Formula	Space group	System	Functional	Remark	Isotropic hyperfine parameter a for ¹⁷O [MHz]	¹⁷O anisotropic hfi parameter (A∥ − a)/2 [MHz]	C_Q(¹⁷O) [MHz]	Spin-up minus spin-down electron count in the atom's Voronoi cell [electrons]
HfO2	#29	nearest-neighbor Al_{Hf}–Si_{Hf} pair, charge 0, spin 1/2, about C1 symmetry, nucleus: O with 1 Al at 1.89 Å and 2 Hf at 2.07 to 2.20 Å, 2.38 Å from the atom with the most spin	DD-PBE0 on HSE06 geometries	a lower, rearranged state exists; the electron may be partly the host's own	-31.3	-29.0	-1.30	0.172